Simulation summary

optB88-vdW//rev-vdW-DF2 gives the reaction SiClF2* → SiClF* + F* on Co/Si-terminated CoSi2(110) (remark: the same calculation in rev-vdW-DF2 missed its lab check) an E_TS − E_IS, with the adsorbed reactant as initial state of 0.49 eV.
HISS predicts that O_i point defect near the interface of a-Hf0.5Zr0.5O2 on a-SiO2 (site in a-Hf0.5Zr0.5O2 at 1.2 Å from interface no. 1, coordinated by 3 Zr in the +1 state and by 3 Zr in the -2 state) (remark: one site in one model; a metastable level in HSE06; includes a wider rearrangement of the stack; the defect moves or rebonds away from this site; not converged with the cell's size; the same calculation in HSE06 missed its lab check) has a trap energy E_T − E_V for the 0/-1 transition, with respect to the a-Hf0.5Zr0.5O2 valence band of 2.37 eV.
HSE06 on r2SCAN+rVV10 geometries predicts that a polar o-phase (Pca21) HfO2 (101) film with 4 layers of metal ions and vacuum on both sides (P_s along c, 1×2 surface mesh, O²⁻ added to and removed from the positive and negative faces respectively, 1 each per 73 Å² cell) (remark: not checked against measurements; the bare film is only metastable; it may have no barrier to the lower form; only metastable) has a reaction energy per pair of charges placed on the surfaces, relative to the clean slab (negative if favourable) of -0.603 eV and a Δ(E_vac − E_VBM) relative to the bare film (bulk VBM, mean of the two faces) of 0.55 eV.
DFT (PBEsol) gives an AlInS2Se monolayer of the α-In2Se3 structure type, stacked S-Al-Se-In-S upward from the bottom (the polar form is the one with its fourfold metal below, in a form with sixfold metals and the middle anion off-centre, on the polar form's lattice) (remark: not checked against measurements) a relative energy with respect to the polar structure of -62.44 meV per 5-atom cell.
RPBE//rev-vdW-DF2 gives the reaction Al(CH3)2ClI* → Al(CH3)2Cl* + I* on Al/Cu-terminated θ-CuAl2(101) (remark: this method puts whole depositions too far uphill) a reaction energy with each species adsorbed separately of -0.39 eV.
PBEsol ΔSCF on HSE06 geometries gives an O atom (bonded to 1 H at 1.00 Å, 1 C at 1.49 Å and 1 Si at 1.90 Å; bonded to the added H; 0.6 Å into the amorphous SiO2 from the interface) at an O vacancy with added H (charge +1; 0.7 Å into the amorphous SiO2 from the interface) in a stack of SiO2 on 4H-SiC(11-20) (remark: atoms' shifts narrowly missed their lab check; one small model of the interface; the passivant doesn't stay bonded at the defect) an O 1s chemical shift relative to the same atom in the absence of the defect of 2.80 eV, an O 1s core-level shift in the initial-state approximation, with respect to the same atom in the absence of the defect of 2.76 eV and a final-state (screening) contribution to the O 1s binding energy shift relative to the same atom in the defect-free structure of 0.04 eV.
transition-state theory on HSE06-D3(BJ)//r2SCAN+rVV10 gives the ligand transfer F* + HI → I* + HF, which hands I to a top La atom (originally bonded to 9 F) on LaF3(0001) surface (cell area 1.33 nm²) (remark: r2SCAN+rVV10 missed its lab check on barriers; a higher saddle may lie on the way; a lower path may exist; other bonds change too; the products lie above the transition state; the saddle may be that of another motion) a base-10 logarithm of the forward rate constant in s⁻¹ at 150 °C, with the adsorbed state as the initial state of 11.6, a base-10 logarithm of the forward rate constant in s⁻¹ at 250 °C, with the adsorbed state as the initial state of 11.7 and a base-10 logarithm of the forward rate constant in s⁻¹ at 350 °C, with the adsorbed state as the initial state of 11.8.
optB88-vdW//rev-vdW-DF2 gives the reaction Mo(cyclo[CCHCHCHCH])(Cp)* → Mo(Cp)* + cyclo[CCHCHCHCH]* on Si-terminated Mo5Si3(110) (remark: this method puts whole depositions too far uphill) a reaction energy with each species adsorbed separately of -0.01 eV.
DFT (r2SCAN) predicts that W solute atom in the Σ9 (221)/[1-10] symmetric tilt GB of face-centred cubic Ir (0.89 nm² per solute atom) (remark: this method missed its lab check) has a lowest segregation energy, referenced to a substitutional site in bulk Ir (negative values favour segregation) of -0.20 eV.
LAK on r2SCAN geometries gives a Ga atom (bonded to 4 O; 1.80 Å from the defect) at an O vacancy (charge +2; the missing O was bonded to 2 Ga and 1 Zn; nearest metals Ga at 1.8 Å, Zn at 1.9 Å, Ga at 2.7 Å, Ga at 2.7 Å and Ga at 3.4 Å) in amorphous In-Ga-Zn oxide (In:Ga:Zn = 2:1:1) (remark: such values missed their lab check; a learned potential made the glass) a ⁷¹Ga quadrupole coupling constant (C_Q) of 24.0 MHz.
RPBE ΔSCF on r2SCAN+rVV10 geometries gives a surface Cu atom (bonded to H and 9 Cu, and to Al of the adsorbate; 0.1 Å above the adsorbate-free surface's top heavy atom) beside the adsorbed product of the step AlHMe2 → AlMe2* + H* on bare Cu(111) (coverage 1.14 per nm²) (remark: its lab check passed, but had no case like this; the product may have lower forms) a binding energy of the Cu 2p3/2 photoemission line (zero at the Fermi level, calibrated using one measured line) of 933.01 eV and a Cu 2p3/2 relative binding energy (substrate line set to zero) of 0.20 eV.
HSE06-D3(BJ)//r2SCAN+rVV10 predicts that the etch step (*Ge)2(*GeH)Ge(OH) + H2O(g) + NH3(g) → (*Ge)2Ge(OH)2 + *GeH2 + NH3(g) (H2O breaking the Ge-Ge dimer bond, with NH3 as the proton's relay) on H-terminated Ge(100)-(2×1) (one H per dimer atom) (in-plane cell area of 1.28 nm²) (remark: its k-points omit Γ, so the gap may be too wide) has a calculated energy gap E_g of the thin slab with its surface states prior to the reaction of 1.75 eV, an E_HOMO − E_vac of the slab before reaction of -5.12 eV and a pre-reaction lowest unoccupied energy level of the slab with respect to vacuum of -3.37 eV.
DFT (r2SCAN) gives an H interstitial at the coincidence-lattice interface between NiAl(110) and N-terminated wurtzite AlN(000-1) (areal solute density 1/0.93 nm⁻², commensurate 8:11 surface cells, θ = 12.4°, ε(AlN) = 3.7%, -2.7%) (remark: not checked against measurements; an idealized interface, with no sites tried inside the AlN; the conductor would break within itself first) an E_seg,FS (interstitial site in bulk NiAl, solute on the NiAl fracture surface, negative if favourable) of -1.30 eV.
hybrid DFT (HSE06) gives the point defect Co_i in Aurivillius-phase strontium bismuth tantalate in Cmc2_1 (using elemental reference phases for the atomic chemical potentials) (remark: a lower state may be missing; an unsure finite-size correction; a hybrid suits this metal reservoir poorly; not checked against measurements) a formation energy in the +5 charge state with the Fermi level at the valence band maximum of -7.29 eV.
harmonic transition-state theory on RPBE//rev-vdW-DF2 gives the dissociation of adsorbed RuH2(PF3)4 into adsorbed RuH2(PF3)3 and PF3 on the Al-terminated RuAl(100) surface precovered with 14.9 aluminum atoms per nm² (A = 1.61 nm²) (remark: the layer is metastable; may be too fast, as any rise to the separated fragments isn't counted) a log10 of the fraction of gas-phase collisions with the surface that lead to reaction at 300 °C of -13.9.
r2SCAN with a full core hole predicts that an O atom (of a hydroxyl; neighbours Zn at 2.05 Å (which has 5 O), In at 2.20 Å (6 O); H at 0.969 Å; 0.97 Å from the defect) at interstitial H (charge +1; as a hydroxyl; nearest metals Zn at 2.4 Å, In at 2.6 Å, In at 2.8 Å, In at 2.8 Å and In at 3.4 Å) in In-Zn-O in the amorphous phase (In:Zn at. ratio 2:1) (1 eV broadening, energies calibrated against the measured ZnO peak) (remark: not checked against measurements; a learned potential made the glass; includes a lasting rearrangement of the glass) has an O K-edge absorption intensity at the top of peak 1 of 3 (as a cross section) of 1.03 Mb, an O K-edge XAS peak cross-section (peak 2 of 3) of 0.95 Mb and an O K-edge absorption cross section at the 3rd of 3 peaks of 0.92 Mb.